First-principles data

[rev-vdW-DF2//r²SCAN+rVV10] pristine Cu(110), reaction MoCl5 → MoCl5* (between the inhibitors) at a full inhibitor layer of aniline (bound by aniline → C6H6N* + ½ H2; 3.7 per nm²), 1.08 nm² surface unit cell (remark: not checked against measurements): reaction energy (from the separated reactants to the adsorbed products) = -0.97 eV
[ωB97M-V//r²SCAN+rVV10] amorphous HfO₂ surface bearing 6.7 OH groups per nm², reaction C6H6N* + H2O → aniline + OH* at a full inhibitor layer of aniline (bound by aniline + OH* → C6H6N* + H2O; 4.2 per nm²), 1.19 nm² surface unit cell (remark: r2SCAN+rVV10 missed its lab check on layers' densities and losses; one patch of a glass that a learned potential made): reaction energy (from the separated reactants to the adsorbed products) = -0.58 eV, reaction energy (from the separated reactants to the separated products) = -0.04 eV, desorption energy of the gaseous product = 0.55 eV
[optB88-vdW//r²SCAN+rVV10] amorphous MoO₃ surface bearing 4.1 OH groups per square nanometer, a model of the native oxide on Mo metal, reaction O-[C3H9Si]* + MoCl5 → O-MoCl4* + [C3H9Si]Cl at a full inhibitor layer of (dimethylamino)trimethylsilane (bound by SiMe3(NMe2) + H* → SiC3H9* + C2H7N; 2.7 per nm²), 1.46 nm² surface unit cell (remark: not checked against measurements; one patch of a glass that a learned potential made): reaction energy (from the separated reactants to the adsorbed products) = 0.16 eV, reaction energy (from the separated reactants to the separated products) = 0.07 eV
[optB88-vdW//r²SCAN+rVV10] bare CoSi₂(111) with the surface stacking sequence Si/Co/Si, reaction Hf(NMe2)4 → C8H23HfN4* + H* (by C-H scission; Hf(NMe2)4 = tetrakis(dimethylamido)hafnium) at a full inhibitor layer of butanethiol (bound by BuSH → C4H9S* + H*; 3.6 per nm²), less one molecule per cell,, 1.10 nm² surface unit cell (remark: not checked against measurements; other bonds change too): reaction energy (from the separated reactants to the adsorbed products) = -0.44 eV